Q: What does r2SCAN+D3(BJ) give for ScCl3 in #148?
A: The energy of formation is -2.48 eV per atom.
In the lab, it shows a formation enthalpy of -925.1 kJ/mol (298 K).

Q: What does SevenNet-0 (machine-learned potential) give for Ti2Ni in #63?
A: The energy of formation is -0.28 eV per atom.
When Ti2Ni (Fd-3m) is measured, the formation enthalpy is -20 kcal/mol (298 K).

Q: What does DFT-LDA give for ordered Ba0.75Sr0.25O in #65?
A: The energy of formation is -2.94 eV per atom.

Q: What does BLYP give for Mg2IrZn2 in #15 (remark: doubtful: it includes the strain energy of another functional's geometry)?
A: The energy of formation is -0.35 eV per atom.

Task: estimate the HSE result for BiNbO4 in #2.
Answer: energy of formation -2.13 eV per atom

Q: What does GGA-PBEsol give for Zr6VNiO2 in #38?
A: The energy of formation is -1.23 eV per atom.

Q: What does r2SCAN+D3(BJ) give for ordered ReS0.5Se0.5Te in #2?
A: The energy of formation is -0.38 eV per atom.

Q: What does MS0 give for FrCuO in #63 (remark: doubtful: it includes the strain energy of another functional's geometry)?
A: The energy of formation is -1.00 eV per atom.

Q: What does r2SCAN+D3(BJ) give for SrIrSi in #198?
A: The energy of formation is -0.78 eV per atom.

Task: estimate the PET-MAD-S 1.6+D3(BJ) (machine-learned potential) result for a 2D form of BiSb3Se4Te2 in #8 (1 layer).
Answer: energy of formation -0.18 eV per atom

Task: estimate the GGA-PBEsol result for InAl4AsSbP3 in Cm.
Answer: energy of formation -0.36 eV per atom

Q: What does GGA-PBEsol give for W3IrPtAl3 in P3?
A: The energy of formation is -0.13 eV per atom.

Task: estimate the GGA-PBEsol result for CrAsSe in #198.
Answer: energy of formation -0.26 eV per atom

Q: What does GGA-PBEsol give for RuAl12 in #204?
A: The energy of formation is -0.17 eV per atom.

Task: estimate the PET-OMat-S (machine-learned potential) result for Hf5Ti3C8 in C2/m.
Answer: energy of formation -0.42 eV per atom

Q: What does rev-vdW-DF2 give for ScCl2Br in #12?
A: The energy of formation is -2.21 eV per atom.

Q: What does GGA-PBEsol give for NiAuSn3 in #14?
A: The energy of formation is -0.17 eV per atom.

Q: What does PBEsol+D3 give for Bi2S3O12 in #15 (remark: doubtful: it includes the strain energy of another functional's geometry)?
A: The energy of formation is -1.52 eV per atom.
Experiment gives Bi2S3O12 (phase not stated) a formation enthalpy of -1.5512 eV/atom (298 K).

Q: What does MS0 give for Fr2ScInCl6 in Fm-3m (remark: doubtful: it includes the strain energy of another functional's geometry)?
A: The energy of formation is -1.99 eV per atom.

Task: estimate the MACE-MPA-0 (machine-learned potential) result for RbLiZnO2 in #12.
Answer: energy of formation -1.61 eV per atom

Task: estimate the BEEF-vdW result for FrLiMgTe2 in I-4m2 (remark: doubtful: it includes the strain energy of another functional's geometry).
Answer: energy of formation -1.07 eV per atom

Task: estimate the GGA-PBEsol result for Hf3Ni2SiGe3 in #8.
Answer: energy of formation -0.68 eV per atom

Q: What does SevenNet-0 (machine-learned potential) give for Mg2AgAuO4 in #65?
A: The energy of formation is -1.34 eV per atom.

Task: estimate the GGA-PBEsol result for Al4SnSiTe2 in I-4.
Answer: energy of formation -0.07 eV per atom

Task: estimate the vdW-DF3-opt1 result for a 2D form of TiVSnS6 in #146 (1 layer) (remark: doubtful: it includes the strain energy of another functional's geometry).
Answer: energy of formation -0.86 eV per atom

Task: estimate the PBEsol+D3(BJ) result for CdInSbS in #160 (remark: doubtful: it includes the strain energy of another functional's geometry).
Answer: energy of formation -0.26 eV per atom

Task: estimate the r²SCAN result for a sheet of Ge2S3Te.
Answer: energy of formation -0.13 eV per atom

Q: What does MACE-MPA-0 (machine-learned potential) give for Hf5Zr2N7 in #139?
A: The energy of formation is -1.80 eV per atom.

Task: estimate the r2SCAN-L result for Ir4Pt2Al3Co3 in #139 (remark: doubtful: it includes the strain energy of another functional's geometry).
Answer: energy of formation -0.44 eV per atom

Task: estimate the PET-MAD-S 1.6 (machine-learned potential) result for ZrRuAl in #63.
Answer: energy of formation -0.68 eV per atom

Q: What does rMS-RPBEl give for CeTiGe in #129 (remark: doubtful: it includes the strain energy of another functional's geometry)?
A: The energy of formation is -0.59 eV per atom.

Q: What does r²SCAN give for Ca3SiS in #74?
A: The energy of formation is -1.14 eV per atom.